Calculated properties

When the reaction O-Ti(OEt)3* + H2O → O-Ti(OH)(OEt)2* + EtOH (co-reactant's ligand exchange; following O-H* + Ti(OEt)4 → O-Ti(OEt)3* + EtOH; the grafted Ti is bonded to one O of the surface) on α-cristobalite SiO₂(101) surface with 4.9 single silanol groups/nm² (1.63 nm² cell) is calculated with transition-state theory on RPBE//r2SCAN+rVV10 (remark: r2SCAN+rVV10 missed its lab check on barriers), the log10 of the rate constant of crossing the barrier in s⁻¹ (from the adsorbed state, 300 °C) is 9.0.